Simulation summary

With DD-PBE0 on HSE06 geometries, we obtain for a N–Mg defect pair (N_{O}–Mg_{Zr}) in monoclinic ZrO2 (charge +2, spin 1/2, on the O site with 3 Zr at a mean 2.09 Å, about C1 symmetry, nucleus: Zr with 7 O at 2.04 to 2.47 Å, 3.54 Å from the atom with the most spin) (remark: the isotropic part lacks core polarization) a b(⁹¹Zr) (axial hf coupling, A∥ = a + 2b) of -0.98 MHz.
With r²SCAN on HSE06 geometries, we obtain for C on O's site next to La on Hf's site in HfZrO4 in Pc (polar orthorhombic phase, Hf and Zr in alternate (001) planes, charge 0, spin 1/2, on the O site with 2 Hf and 2 Zr at a mean 2.19 Å, about C1 symmetry, nucleus: Zr with 6 O at 2.05 to 2.18 Å and 1 C at 2.59 Å, 2.59 Å from the atom with the most spin) (remark: this charge is never the stable one; the isotropic part lacks core polarization; in a test radical the isotropic part was over 25% off the all-electron value) a b(⁹¹Zr) (axial hf coupling, A∥ = a + 2b) of -8.77 MHz.